{"compound": "MgZrNi2Bi2(110) surface", "space_group": "I-42d", "system": "8.7 Å thick layer", "method": "HSE06", "EA [eV]": 3.68}